wurtzite GaAs [P63mc]; r²SCAN; electronic permittivity by r2SCAN: 11.09 [lab value: GaAs (F-43m): electronic permittivity 10.9 (used at 9-11 um)]
AgTi3S6 [P-31m], (11-22) surface; r²SCAN; surface energy: 0.46 J/m2
half-Heusler HfRhSb, He interstitial; r²SCAN; change of the cell's net moment with one He atom added: 0.00 μB
CsRb₅Mg₅Br₂Cl₁₄ [I4mm]; r2SCAN+rVV10; density: 3.12 g/cm³; energy above competing phases: 25 meV/atom; cohesive energy: 3.54 eV/atom
NiRh₃Al₅O(001) [I4̄m2], treated as non-magnetic; r²SCAN (remark: perhaps lowered by a distortion); surface energy: 2.00 J/m2
Pt₄Ag₃Au₅ [P6̄2m]; GGA-PBEsol; density: 17.87 g/cm³; energy above competing phases: 52 meV/atom; states at Fermi level: 0.43 per eV per atom
CsTi24O6N21 [Cm]; r²SCAN; formation energy: -2.16 eV/atom
NbO(AsO₄) [P4/n]; r²SCAN; formation energy: -2.11 eV/atom
Mg₈Zn₈Sn₈Ge₈AsN₃₁ [P1]; r²SCAN; bulk modulus: 150 GPa
Ba₂HfSnO₆ [Fm3̄m]; r2SCAN+rVV10; volume: 14.2 Å³/atom
barium ruthenate [Pn3̄]; r²SCAN; formation energy: -1.88 eV/atom
Dy₂Mg₂NiCuBi₄ [R3m]; HSE06+D3; formation energy: -0.62 eV/atom
Nb₂₀Co₃Pt₆Si [Pm]; r²SCAN; magnetic moment: 0.00 μB/atom
rock-salt calcium sulfide; HSE06; theoretical least direct gap: 4.32 eV [lab value: smallest direct gap 5.34 eV (NaCl type, single crystal, 2 K, direct gap at X point)]
NaBi3O3SICl [Pmma]; r2SCAN+rVV10; density: 6.85 g/cm³; energy above competing phases: 78 meV/atom; cohesive energy: 3.55 eV/atom; states at Fermi level: 0.08 per eV per atom
TaNb11Si11B [Amm2], (120) surface; r²SCAN; surface energy: 1.78 J/m2
orthorhombic cesium molybdate(001); r²SCAN; surface energy: 0.20 J/m2
lithium indium oxide [C2/m]; r²SCAN; magnetic moment: 0.00 μB/atom
Rb5K2Ag8V5O20 [C2]; r2SCAN+rVV10; holes' least distance to the next band, among the states near their edge: 0.26 eV; hole mass in the lightest direction: 1.11 mₑ; distance from the holes' edge to the other spin's: 0.00 eV; holes' distance to the next band at their edge: 0.40 eV
Ba₂Cu₅Si₂ [Cmcm]; r²SCAN; magnetic moment: 0.00 μB/atom
NaZn₂AlO₄ [Pmn2₁]; HSE06; formation energy: -2.09 eV/atom
cubic hafnium molybdate(100) [P2₁3]; r²SCAN; ionization potential: 8.36 eV
Mn₅GeB₂ [I4/mcm]; r²SCAN; largest atomic moment: 2.68 μB; magnetisation: 1.44 T; size of the spin polarisation at Fermi level: 26 %; lead of parallel spins over the best other order: 39 meV per magnetic atom
LiHgZn₃InS₆ [C2]; r²SCAN; density: 4.58 g/cm³; energy above competing phases: 18 meV/atom; cohesive energy: 3.09 eV/atom
Ac2GaAlO6 [P4/mmm], (210) surface; r²SCAN; surface energy: 1.61 J/m2
VCr2C2H [P-3m1]; r²SCAN; magnetic moment: 0.00 μB/atom
cubic dinitrogen tetroxide; derived from HSE06, and from the study of self-trapping (r2SCAN+rVV10, with the carrier's self-interaction removed), with any spin-orbit correction; theoretical band gap, with any spin-orbit shift, less the depth of the self-trapped hole's level: 2.60 eV
Be₂Si₂C₃ [P4₂/nmc]; r²SCAN; shear modulus: 201 GPa; Young's modulus: 457 GPa
AsSe2 [C2]; DD-r2SCANH with spin-orbit coupling; theoretical band gap: 1.74 eV
YCo₁₄Ni₆Al₂B₆ [R3m]; r²SCAN; shear modulus: 101 GPa; Young's modulus: 261 GPa
LiAgZnSiO₄ [Pc]; r²SCAN; electronic permittivity by r2SCAN: 3.43
K₂SnO₂ [P2₁2₁2₁]; the study of doping limits (r2SCAN, against HSE06's band edges); p-type doping limit above the valence-band top: 0.01 eV; n-type doping limit below the conduction-band bottom: 0.46 eV